{"formula": "Ba2CaMgAl2F14", "sg": "C2/c", "xc": "DFT-r2SCAN", "vibrational free energy at 50 K [meV atom⁻¹]": 56, "vibrational free energy at 100 K [meV atom⁻¹]": 54, "vibrational free energy at 200 K [meV atom⁻¹]": 43, "vibrational free energy at 298 K [meV atom⁻¹]": 23, "vibrational free energy at 600 K [meV atom⁻¹]": -75, "vibrational free energy at 1000 K [meV atom⁻¹]": -261}
{"formula": "CrZrF6", "sg": "I4/mmm", "xc": "r2SCAN+U and HSE06", "remark": "has imaginary modes", "optical dielectric constant": 2.05, "ε_ionic": 3.72, "refractive index n": 1.43, "refractive index anisotropy (Δn)": 0.003, "optical reflectivity at photon energies below Eg": 0.031, "electronic dipole polarizability [Å³ per formula unit]": 8.63}
{"formula": "NdPdAs", "sg": "P63/mmc", "xc": "DFT-r2SCAN", "plasma frequency ωp [eV]": 2.0, "rms electron speed at EF [×10⁶ m/s]": 0.33, "ħω_ln [meV]": 9.5, "coupling-weighted RMS phonon energy [meV]": 12, "λ⟨ω²⟩ [meV²]": 45, "energy below which phonons contribute 50% of the EPC constant λ [meV]": 10}
{"formula": "MgGeAs2", "sg": "I-42d", "xc": "DFT-r2SCAN", "band center of the strongest IR absorption [cm^-1]": 293, "intensity of the strongest IR band [km/mol]": 630, "summed IR intensity ΣI_IR [km/mol]": 952, "highest longitudinal-optic (LO) polar mode frequency [cm^-1]": 322}
{"formula": "NaAg(CN)2", "sg": "C2/c", "xc": "DFT-r2SCAN", "highest phonon frequency ω_max [cm^-1]": 2221, "first moment of the normalized phonon density of states [cm^-1]": 429, "Debye temperature from the mean phonon frequency [K]": 823, "widest gap in the phonon density of states [cm^-1]": 1774, "zero-point vibrational energy (ZPVE) [meV atom⁻¹]": 79.8, "cV(298 K) [J/(g K)]": 0.656}
{"formula": "buckhornite (Pb2BiAuTe2S3)", "xc": "r2SCAN+rVV10", "mean onsite force constant of the lead atoms [N/m]": 47, "mean onsite force constant of the bismuth atoms [N/m]": 84, "mean onsite force constant of the gold atoms [N/m]": 142, "mean onsite force constant of the tellurium atoms [N/m]": 89, "mean onsite force constant of the sulfur atoms [N/m]": 76}
{"formula": "NASICON-type AgZr2(PO4)3", "xc": "DFT-r2SCAN", "pressure coefficient of the highest-frequency mode [cm-1/GPa]": 6.7, "−∂ln ν/∂ln V for the topmost phonon mode": 0.65, "lowest Grüneisen parameter among modes from 50 cm-1 upward": -17.9, "B [GPa]": 117}
{"formula": "BaMoO4", "sg": "Pnma", "xc": "DFT-r2SCAN", "Mo–O nearest-neighbor distance [Å]": 1.76, "Ba–O nearest-neighbor distance [Å]": 2.65}